{"formula": "ThPdSn", "sg": "F4̄3m, no. 216", "xc": "HSE06 hybrid DFT", "theoretical smallest direct gap [eV]": 0.785}
{"formula": "Zn₃SSe₂", "sg": "Cmc2₁, no. 36", "xc": "DFT-LDA", "theoretical smallest direct gap [eV]": 1.390}